Calculated properties

Crystal; Space group; Theory; Remark; ΔH_mix relative to PdTl6 (P4/mmm) and NiTl6 (P4/mmm) [meV/atom]
NiPdTl12; I4/mmm; HSE06; doubtful: the cell and its end members may not have kept one structure; 0.433